Simulation summary

Within DFT (LDA), a bilayer of MoSSe (S-Mo-Se from the bottom) on MoSe2 sliding from AbA BcB to AbA CaC stacking (sites lettered from the bottom, anions in capitals, strained to a common lattice) (remark: not checked against measurements; the LDA lacks long-range dispersion) is found to have an interlayer binding energy (in AbA BcB stacking) of 13.96 meV/Å².
a 3-layer stack of H-MoTe2 in AbA BcB CaC stacking (sites lettered from the bottom, anions in capitals) was studied in r²SCAN+rVV10 (remark: not checked against measurements), where its interlayer binding energy (per interface) equals 21.40 meV/Å², its electrostatic potential step (vacuum above minus below) equals -105.0 mV and its out-of-plane 2D polarization (positive upward) equals -0.930 pC/m.
Within DFT (LDA), a 4-layer-thick MoSe2 film with an AbA–CaC–AcA–CaC stacking pattern (sites lettered from the bottom, anions in capitals) (remark: not checked against measurements; the LDA lacks long-range dispersion) is found to have an interlayer binding energy (per interface) of 13.34 meV/Å².
6-layer MoS2 with AbA BcB CaC AbA BcB CaC stacking (sites lettered from the bottom, anions in capitals) was studied in DFT (LDA) (remark: not checked against measurements; the LDA lacks long-range dispersion), where its interlayer binding energy (per interface) equals 12.57 meV/Å².
single-layer WS2 stacked on polar single-layer CuBiP2S6 (2×2 on 1×1 cells, the polar layer strained to fit, the polar layer's dipole towards WS2, which lies on its side with the Cu) was studied in optB86b-vdW (remark: not checked against measurements), where its interlayer binding energy equals 20.79 meV/Å², its interlayer spacing between the facing atomic planes equals 3.230 Å and its electrostatic potential step (vacuum above minus below) equals 0.227 V.
a MoSe2/WSe2/MoSe2 trilayer with a 3R-type lower interface and a 2H-type upper interface (AbA BcB CbC) (sites lettered from the bottom, anions in capitals, strained to a common lattice) was studied in DFT (LDA) (remark: not checked against measurements; the LDA lacks long-range dispersion), where its interlayer binding energy (per interface) equals 13.04 meV/Å².
an AlTe monolayer of the GaSe structure type on a polar single-layer α-In2Se3 substrate (1×1 on 1×1 cells, the polar layer strained to fit, the polar layer's dipole away from GaSe-type AlTe, which lies on its sixfold side) was studied in optB86b-vdW (remark: not checked against measurements), where its interlayer binding energy equals 20.91 meV/Å², its interlayer spacing between the facing atomic planes equals 3.090 Å and its electrostatic potential step (vacuum above minus below) equals -0.726 V.
Within DFT (LDA), a stack of α-In2Se3-type In2S3 (fourfold side down), α-In2Se3-type In2S3 (fourfold side up) and α-In2Se3-type In2S3 (fourfold side down) (bottom to top) in AbBcA BaCcB CaAbC stacking (sites lettered from the bottom, anions in capitals) (remark: not checked against measurements; the LDA lacks long-range dispersion) is found to have an interlayer binding energy (per interface) of 9.71 meV/Å².